First-principles data

With G0W0@r2SCAN, we obtain for Ge3SiO8 (Cmmm) a calculated E_g,dir − E_g (G0W0, no excitonic effects) of 0.00 eV.
With G0W0@r2SCAN, we obtain for Li2BeO2 (lithium beryllium oxide) (Ibam) a calculated E_g,dir − E_g (G0W0, no excitonic effects) of 0.00 eV.
With G0W0@r2SCAN, we obtain for Na3Ba3GaAs4 (sodium barium gallium arsenide) (P63mc) a calculated E_g,dir − E_g (G0W0, no excitonic effects) of 0.00 eV.
Calculations on SrB4O7 (C2) with G0W0@r2SCAN yield a calculated E_g,dir − E_g (G0W0, no excitonic effects) of 0.44 eV.